Computed values

Calculations on ZrCsI2F5 (P2/m) with r2SCAN+rVV10 yield a net magnetic moment μ of 0.00 μB per atom.
With r2SCAN, we obtain for Al2ZnP4 (Pna21) a net magnetic moment μ of 0.00 μB per atom.
Calculations on tetragonal BiOBr (P4/nmm) with r2SCAN+D4 yield a net magnetic moment μ of 0.00 μB per atom.
With r2SCAN+D4, we obtain for BiAgSBr2 (Cmcm) a net magnetic moment μ of 0.00 μB per atom.
Calculations on RaGeB2O6 (R-3) with r2SCAN yield a net magnetic moment μ of 0.00 μB per atom.
With PBEsol, we obtain for cubic ZrC a net magnetic moment μ of 0.00 μB per atom.
With r2SCAN, we obtain for ordered CaHf0.5Zr0.5N2 (R-3m) a net magnetic moment μ of 0.00 μB per atom.
With r2SCAN+rVV10, we obtain for SnAgF5 (I-4) a net magnetic moment μ of 0.00 μB per atom.
Calculations on ZrCu2Rb2Se4 (C222) with r2SCAN+rVV10 yield a net magnetic moment μ of 0.00 μB per atom.
Calculations on Mo3Te3I (R-3) with r2SCAN+D4 yield a net magnetic moment μ of 0.00 μB per atom.
With r2SCAN, we obtain for BeLi5GeSi (P-6m2) a net magnetic moment μ of 0.00 μB per atom.
With r2SCAN, we obtain for Co2LaB2C (I4/mmm) a net magnetic moment μ of 0.00 μB per atom.
With r2SCAN+rVV10, we obtain for IrNiCa2N2 (I4/mmm) a net magnetic moment μ of 0.00 μB per atom.
With r2SCAN+rVV10, we obtain for RhLiCs2Cl6 (P-3m1) a net magnetic moment μ of 0.00 μB per atom.
Calculations on stannite-type SnHgCu2Te4 with HSE06 yield a net magnetic moment μ of 0.00 μB per atom.
With PBE, we obtain for BeLiB2N3 (C2) a net magnetic moment μ of 0.00 μB per atom.